DFT results

compound; case; theory; remark; removal energy (at the easiest site found, with any ligands taken from the surface) [eV]
Si(110), with one H on each top Si atom, after replacing 7.2 H per nm² by Br; removal of one surface atom as SiBr(g), 1.25 nm² cell; HSE06//r2SCAN+rVV10; "not checked against measurements; a rebuilt layer, which a real surface needn't reach; an upper bound"; 5.20